DFT results

When Ba3MgNb2O9 (11-20) covered by GaAs (110) is calculated with r²SCAN+rVV10 with HSE06 band edges, the VBM of GaAs relative to Ba3MgNb2O9 is 3.51 eV and the CBM of GaAs relative to Ba3MgNb2O9 is 0.553 eV.

We ran HSE06 + SOC on Zn0.25Cd0.75Se/MgS0.5Se0.5 on InP(001) and found that its CBM of MgS0.5Se0.5 relative to Zn0.25Cd0.75Se is 1.20 eV, its VBM of Zn0.25Cd0.75Se relative to MgS0.5Se0.5 is 1.08 eV, its calculated bandgap of Zn0.25Cd0.75Se is 1.51 eV and its calculated bandgap of MgS0.5Se0.5 is 3.79 eV.

When Cmc21 Bi2SiO5(100) on Cmc21 Bi2GeO5(100), fit 2 is calculated with r²SCAN+rVV10, the W_sep is 2.41 J/m^2, the shortest interfacial contact distance is 2.30 Å and the potential step due to the interface dipole is 0.147 eV.

We ran r²SCAN+rVV10 with HSE06 band edges on NaCl (100) covered by NbPd3 (001), lattice match 2 (remark: this method failed a lab check: a barrier's change between two metals on one substrate) and found that its Ec − EF at the interface is 2.27 eV and its EF − Ev at the interface is 4.42 eV.

When BaSnO3 (100) covered by Ru (10-10) is calculated with r²SCAN+rVV10 with HSE06 band edges (remark: this method failed a lab check: a barrier's change between two metals on one substrate), the Ec − EF at the interface is -0.119 eV and the EF − Ev at the interface is 2.70 eV.

We ran r²SCAN+rVV10 on F-43m ZnTe(110) on Ia-3 Lu2O3(110) and found that its W_sep is 0.570 J/m^2, its shortest interfacial contact distance is 1.96 Å and its potential step due to the interface dipole is 1.57 eV.

We ran r²SCAN+rVV10 with HSE06 band edges on CuAlTe2 (001) covered by LaPt2 (100) (remark: this method failed a lab check: a barrier's change between two metals on one substrate) and found that its Ec − EF at the interface is 1.11 eV and its EF − Ev at the interface is 0.999 eV.

When NaCl (110) on SrTa2O6 (100) is calculated with r²SCAN+rVV10, the W_sep is 0.897 J/m^2, the shortest interfacial contact distance is 2.19 Å and the potential step due to the interface dipole is -0.224 eV.

We ran r²SCAN+rVV10 on P-3m1 MgBr2(0001) on R-3m B(10-11) and found that its W_sep is 0.259 J/m^2, its shortest interfacial contact distance is 3.18 Å and its potential step due to the interface dipole is -0.417 eV.

When Pm-3m SrTiO3(100) on F-43m AlP(100), fit 2 is calculated with r²SCAN+rVV10, the W_sep is 1.99 J/m^2, the shortest interfacial contact distance is 1.84 Å and the potential step due to the interface dipole is -1.28 eV.

When MoSe2 (0001) on Ba5Nb4O15 (0001) is calculated with r²SCAN+rVV10, the W_sep is 0.385 J/m^2, the shortest interfacial contact distance is 3.42 Å and the potential step due to the interface dipole is 0.355 eV.

When Os (10-10) on Ge (100) is calculated with r²SCAN+rVV10, the shortest interfacial contact distance is 2.43 Å and the potential step due to the interface dipole is 0.889 eV.

We ran r²SCAN+rVV10 with HSE06 band edges on perovskite CaSnO3 (010) covered by AgCl (100) and found that its VBM of AgCl relative to CaSnO3 is 1.16 eV and its CBM of AgCl relative to CaSnO3 is -0.691 eV.

We ran r²SCAN+rVV10 on Pm-3m Ca3PN(110) on I4/mmm Ca4As2O(001) and found that its W_sep is 1.07 J/m^2, its shortest interfacial contact distance is 2.43 Å and its potential step due to the interface dipole is -1.35 eV.

We ran r²SCAN+rVV10 with HSE06 band edges on CaZnF4 (101) covered by Nb2AlC (0001) (remark: this method failed a lab check: a barrier's change between two metals on one substrate) and found that its Ec − EF at the interface is 1.59 eV and its EF − Ev at the interface is 6.24 eV.

We ran r²SCAN+rVV10 on hexagonal BN (0001) on SiC2N4 (111) and found that its shortest interfacial contact distance is 1.55 Å.

We ran r²SCAN with HSE06 band edges on Mo on Cd2SeTe(001) (remark: this method failed a lab check: a barrier's change between two contacts on one III–V crystal; this method failed a lab check: a barrier's change between two nitrides or other such compounds on Si or Ge) and found that its Ec − EF at the interface is 0.112 eV and its EF − Ev at the interface is 0.985 eV.

When WC (10-10) on Rh (100), lattice match 2 is calculated with r²SCAN+rVV10, the W_sep is 5.18 J/m^2, the shortest interfacial contact distance is 1.98 Å and the ΔΦ (WC relative to Rh) is 0.345 eV.

We ran r2SCAN meta-GGA on La3Ti4O12 (space group R32) and found that its in-plane strain for the best simple symmetry-conserving match to (111)-oriented SrTiO3 is 0.2 %.

When tetragonal HfO2 (100) covered by Pt2Si (101) is calculated with r²SCAN+rVV10 with HSE06 band edges (remark: this method failed a lab check: a barrier's change between two metals on one substrate), the Ec − EF at the interface is 3.34 eV and the EF − Ev at the interface is 2.96 eV.

When Fm-3m Al(111) on P-3m1 CaMg2As2(0001) is calculated with r²SCAN+rVV10, the shortest interfacial contact distance is 2.59 Å and the potential step due to the interface dipole is 0.716 eV.

When Pm-3m PdCu3(111) on Fd-3m C(111), fit 4 is calculated with r²SCAN+rVV10, the shortest interfacial contact distance is 2.02 Å.

We ran r2SCAN meta-GGA on hafnium zirconium oxide (Hf2ZrO3) (space group P-62m, No. 189) and found that its calculated density is 10.89 g/cm³, its E_compound − E_competing phases is 44 meV per atom and its cohesive energy Ec is 7.33 eV atom⁻¹.

When Y2Si2O7 (110) covered by KMgF3 (100) is calculated with r²SCAN+rVV10 with HSE06 band edges, the VBM of KMgF3 relative to Y2Si2O7 is -2.21 eV and the CBM of KMgF3 relative to Y2Si2O7 is 0.972 eV.

When Fm-3m ScN(100) on Ia-3 Lu2O3(100) is calculated with r²SCAN+rVV10 with HSE06 band edges, the VBM of ScN relative to Lu2O3 is 2.22 eV and the CBM of ScN relative to Lu2O3 is -2.58 eV.

When the Ru (0001)/zircon-structured ZrSiO4 (101) interface is calculated with r²SCAN+rVV10 with HSE06 band edges, the Ec − EF at the interface is 2.97 eV.

We ran r²SCAN+rVV10 on YZn (100) on cubic ZnS (110), lattice match 2 and found that its shortest interfacial contact distance is 2.66 Å and its potential step due to the interface dipole is -1.12 eV.

When barium titanium tin oxide (Ba2TiSnO6) (space group Fm-3m, No. 225) is calculated with HSE06 hybrid DFT, the calculated E_gap is 4.49 eV.

We ran r2SCAN meta-GGA on amorphous SiO2/HfO2 with an oxide layer of 75% V and 25% La (remark: a learned potential made the glass) and found that its ΔVth is -0.343 V, its added thickness is 3.46 Å and its energy per cation relative to the crystalline oxide is -0.419 eV.

We ran r²SCAN+rVV10 on ScTaO4 (010) on InGaZnO4 (11-20) and found that its W_sep is 1.17 J/m^2, its shortest interfacial contact distance is 2.01 Å and its potential step due to the interface dipole is 0.201 eV.

We ran r²SCAN with hybrid band edges on amorphous Al0.5Si0.5O0.39N0.91 on top of 4H-SiC (remark: a learned potential made the glass) and found that its VBM of 4H-SiC relative to Al0.5Si0.5O0.39N0.91 is 0.710 eV.

We ran r2SCAN meta-GGA on intermetallic IrPtBe2 (space group Fm-3m, No. 225) and found that its ΔEf is -0.74 eV atom⁻¹.